Calculated properties

When ordered In$_{0.5}$Al$_{0.5}$Sb in Cm, no. 8 (+0.5% biaxial strain parallel to (100)) is calculated with PBEsol+SOC, the D(E) averaged from about 0.2 eV below to about 0.2 eV above E$_{F}$ is 0.444 states/eV per atom.